r2SCAN+U run on BaSrMn2O5 (barium strontium manganese oxide) (No. 123) finished: specific heat c_v at 298 K = 0.445 J/(g K)